First-principles data

A surface Ti atom (bonded to 8 Si, and to F of the adsorbate; 0.1 Å above the adsorbate-free surface's top heavy atom) beside reacted WF6 (split into F4W (on Si and Ti), F (on Si and Ti) and F (on Ti)) on pristine (001) facet of C54-type TiSi2 (coverage 0.64 per nm²) was studied in PBEsol ΔSCF on r2SCAN+rVV10 geometries (remark: its lab check passed, but had no case like this; the thin slab distorts; the surface is metastable, as it has a lower form; other products may be lower), where its titanium 2p3/2 core-electron binding energy shift (ΔCEBE) from the same level in the substrate equals 0.75 eV.
A surface Ti atom (bonded to 5 N, and to C of the adsorbate; 0.1 Å above the adsorbate-free surface's top heavy atom) beside intact adsorbed pyridine on bare (100) face of TiN (coverage 0.86 per nm²) was studied in RPBE ΔSCF on r2SCAN+rVV10 geometries (remark: its lab check passed, but had no case like this), where its titanium 2p3/2 core-electron binding energy shift (ΔCEBE) from the same level in the substrate equals 0.19 eV.